tetragonal Ba2In3Ga4Al (space group No. 115) by r2SCAN meta-GGA => cell volume per atom 25.4 Å3/atom
tetragonal LaMg2GaSi (space group No. 107) by r2SCAN meta-GGA => cell volume per atom 22.2 Å3/atom
Mg2Ag7Sn2Bi (space group Cmmm) by r2SCAN meta-GGA => cell volume per atom 20.6 Å3/atom
monoclinic Ir3Zn22 (space group No. 12) by r2SCAN meta-GGA => cell volume per atom 14.5 Å3/atom